## Al_Hf near the a-HfO2/a-InGaZn4O7 interface, distance to interface 1 = 1.0 Å, in a-HfO2, O coordination number 5
DFT (r2SCAN) results
remark: one site in one model; shallow levels aren't counted
equilibrium charge state for EF = E_VBM of a-InGaZn4O7: 1 e
defect charge state with the Fermi level at the conduction band edge of amorphous InGaZn4O7: -1 e